Calculated properties

Q: What does rev-vdW-DF2 give for SiClN(C(CH3)(NCH3))(CH3)* → SiN(C(CH3)(NCH3))(CH3)* + Cl* on Si-terminated RhSi(011) (MnP-type, b < a < c) (remark: not checked against measurements)?
A: The Δ_rE for separately adsorbed species is -0.03 eV.

Task: estimate the r2SCAN+rVV10 result for the reaction SiH3Cl → SiH3* + Cl* on p(2×2) asymmetric-dimer structure of clean Si0.5Ge0.5(100) (1.22 nm² cell) (remark: not checked against measurements; one random arrangement of the alloy).
Answer: energy change of reaction from isolated reactants to adsorbed products -1.66 eV

Q: What does rev-vdW-DF2 give for decomposition of adsorbed Al(CH3)3 to adsorbed Al(CH3)2 and adsorbed CH3 on the Ni(111) surface (remark: this method puts whole depositions too far uphill)?
A: The Δ_rE for separately adsorbed species is -0.44 eV.

Q: What does rev-vdW-DF2//r2SCAN+rVV10 give for the reaction Hf(OiPr)4 → Hf(OiPr)3* + OiPr* (Hf(OiPr)4 = tetraisopropoxohafnium) on native oxide of molybdenum, modeled as amorphous MoO3 with 4.1 OH per nm² (1.46 nm² cell) (remark: not checked against measurements; one patch of a glass that a learned potential made)?
A: The energy change of reaction from isolated reactants to adsorbed products is -1.82 eV.

Task: estimate the r2SCAN+rVV10//rev-vdW-DF2 result for decomposition of adsorbed SiHN(CH3)2 to adsorbed N(CH3)2 and adsorbed SiH on the Mo(110) surface (remark: not checked against measurements).
Answer: Δ_rE for separately adsorbed species -0.40 eV

Q: What does optB88-vdW//rev-vdW-DF2 give for the surface reaction PtF6(ads) + SiCl3(ads) → PtF5(ads) + SiCl3F(ads) on Si-terminated PtSi(011) (lattice parameters b < a < c) (remark: this method puts whole depositions too far uphill)?
A: The Δ_rE for separately adsorbed species is -1.23 eV.

Q: What does rev-vdW-DF2 give for the reaction Al(N(CH3)2)(CH3)* → Al(CH3)* + N(CH3)2* on Al-terminated Al3Ta(110) (remark: this method puts whole depositions too far uphill)?
A: The Δ_rE for separately adsorbed species is 0.53 eV.

Q: What does rev-vdW-DF2 give for CH3C(O)2CHC(CH3)O* → acac* + O* on the Ru(10-11) surface (acac: acetylacetonate) (remark: not checked against measurements)?
A: The Δ_rE for separately adsorbed species is -1.02 eV.